First-principles data

According to r²SCAN, BiSb3Ge2O10 (space group P1) has a mass per unit volume of 6.207 g/cm³, a mean distance to the closest neighbouring atom of 1.880 angstrom, a lattice parameter along the a axis of 5.189 angstrom, a unit-cell parameter b of 5.525 angstrom, a c-axis lattice parameter of 8.620 angstrom and a Bi–neighbour distance averaged over the 6 closest atoms of 2.397 angstrom. According to GGA-PBEsol, PdTiGe (space group P-62m) (uniaxially strained by +0.5% along [11-20]) has an electronic DOS in a window of about ±0.2 eV centered on the Fermi energy of 0.541 states/eV per atom, an energy relative to the unstrained structure of 0.126 meV/atom and a uniaxial stress (+ tensile, − compressive) of 0.773 GPa. At the r²SCAN+rVV10 level, NbPt3Se2Te6 (space group P3m1) shows a mass per unit volume of 8.908 g/cm³, a mean distance to the closest neighbouring atom of 2.695 angstrom, a lattice parameter along the a axis of 3.753 angstrom, a c-axis lattice parameter of 24.47 angstrom and a mean distance between the niobium site and the 6 closest atoms of 2.804 angstrom. According to MACE-MPA-0 (machine-learned potential), FeScF6 (space group R-3) has a stiffness matrix element C44 of 43.28 GPa, a Poisson's ratio (Hill) of 0.124, a v_L (polycrystal) of 5.257 km s⁻¹, a transverse wave speed c_T in a polycrystalline solid of 3.445 km s⁻¹ and a Debye temperature from elastic wave velocities of 452.6 K. At the PET-OMAD-S (machine-learned potential) level, Au2Hf3 (space group I4/mmm) shows a frequency of the lowest Γ-point optical mode (negative values denote imaginary frequencies) of 79.47 1/cm. At the HSE level, Pb2GaNbO6 (space group I4/m) shows a frequency of the lowest Γ-point optical mode (negative values denote imaginary frequencies) of -58.79 1/cm. At the PET-MAD-S 1.6 (machine-learned potential) level, Zr2N2Te (space group P63/mmc) (+1% (0001) biaxial strain) shows a frequency of the lowest Γ-point optical mode (negative values denote imaginary frequencies) of 62.80 1/cm. According to r²SCAN, PbNa2I4 (space group Cmmm) (remark: doubtful) has a reciprocal of the direction-averaged inverse hole effective mass of 1.029 m_0. At the OFR2 level, GaZn2PtSr (space group Imm2) shows a formation energy of -0.55 eV per atom. At the WC level, FeNi (space group C2/m) shows a calculated energy band gap of 0.00 eV. According to r²SCAN-L, IrCuK2H6 (space group P-3m1) has an average volume per atom of 13.7 Å³ per atom. According to GGA-PBEsol, KGaH2 (space group Cmcm) has an average volume per atom of 17.6 Å³ per atom.